We ran rev-vdW-DF2 on Rh(CO)(a) → Rh(a) + CO(a) on the (100) face of rhodium (remark: this method missed its lab check) and found that its intrinsic activation energy of the surface step, from the adsorbed reactant is 0.23 eV.

We ran rev-vdW-DF2 on the reaction Ir(MeCp)(chd)* → Ir(MeCp)* + chd* on Ir(211) precovered with 1.6 (MeCp) per nm² (1.82 nm² cell, chd: 1,3-cyclohexadiene) (remark: this method missed its lab check on clean surfaces' barriers; an adsorbate's ring lies on the surface, and has nearly left its metal) and found that its intrinsic activation energy of the surface step, from the adsorbed reactant is 1.28 eV.

When the dissociation of adsorbed MoBr₄ into adsorbed MoBr₃ and Br on NH-precovered Mo(110) (10.7 NH per nm²) (slab area 1.12 × 10⁻¹⁴ cm² per cell) is calculated with r2SCAN+rVV10//rev-vdW-DF2 (remark: the same calculation in rev-vdW-DF2 missed its lab check on clean surfaces' barriers; an adsorbed state may be short-lived; the top lies below the separated reactants or products), the intrinsic activation energy of the surface step, from the adsorbed reactant is -0.01 eV.

When the dissociation of adsorbed HCOOH into adsorbed CHOH and O on CH₃-precovered Ru(0001) (5.9 CH₃ per nm²) (slab area 1.02 × 10⁻¹⁴ cm² per cell) is calculated with RPBE//rev-vdW-DF2, the intrinsic activation energy of the surface step, from the adsorbed reactant is 1.19 eV and the transition-state energy relative to that on the clean surface, both referenced to the gas phase is 0.50 eV.

We ran RPBE//rev-vdW-DF2 on CHNH₂* → CNH₂* + H* on the Al-terminated NiAl(100) surface and found that its intrinsic activation energy of the surface step, from the adsorbed reactant is 1.32 eV.

When the surface dissociation step CH₃O* + * → HCHO* + H* on Al/Ru-terminated RuAl(110) is calculated with RPBE//rev-vdW-DF2, the intrinsic activation energy of the surface step, from the adsorbed reactant is 0.75 eV.

We ran rev-vdW-DF2 on the reaction Hf(N(CH3)2)3(NH)* → Hf(N(CH3)2)3N* + H* on Hf/N-terminated HfN(100) (remark: this method missed its lab check) and found that its intrinsic activation energy of the surface step, from the adsorbed reactant is 1.60 eV.